{"compound": "the aqueous conversion of [In(C9H6NO)(H2O)4]²⁺ (octahedral, singlet, ligand bound by 1 phenolic O and 1 ring N) to [In(C9H7NO)(OH)(H2O)4]²⁺ (octahedral, singlet, ligand bound by 1 phenolic O, protonated at ring N)", "system": "balanced by liquid water; ligand, in any protonation state: 8-hydroxyquinolinate", "method": "PBE0-D3(BJ)/SMD//B3LYP-D4 with no outer waters", "remark": "not checked against measurements; a structure keeps a stray imaginary mode", "standard Gibbs energy change at 25 °C [kJ/mol]": 32.1}
{"compound": "an adlayer of CO on Ni/Si-terminated NiSi(111)", "system": "1.16 nm² cell", "method": "r2SCAN+rVV10//rev-vdW-DF2", "remark": "not checked against measurements", "mean adsorption energy per adsorbate (negative if bound) (0.9 per nm²) [eV]": -1.31, "mean adsorption energy per adsorbate (negative if bound) (3.5 per nm²) [eV]": -1.44, "mean adsorption energy per adsorbate (negative if bound) (5.2 per nm²) [eV]": -1.43, "mean adsorption energy per adsorbate (negative if bound) (6.9 per nm²) [eV]": -1.23, "mean adsorption energy per adsorbate (negative if bound) (8.6 per nm²) [eV]": -1.10, "mean adsorption energy per adsorbate (negative if bound) (10.4 per nm²) [eV]": -0.95}
{"compound": "gas-phase reaction AlH(CH3)2 → Al(CH3) + CH4", "method": "r2SCAN-D4//PBE0-D3(BJ)", "remark": "not checked against measurements", "reaction enthalpy at 298 K [kJ/mol]": 119.4}
{"compound": "adsorbed H2O on Al-terminated RuAl(100)", "method": "detailed balance with unit sticking on rev-vdW-DF2", "remark": "this method missed its lab check on binding energies", "log10 of the desorption rate constant in s⁻¹ (200 °C)": 9.6, "log10 of the desorption rate constant in s⁻¹ (300 °C)": 10.5, "log10 of the desorption rate constant in s⁻¹ (400 °C)": 11.2}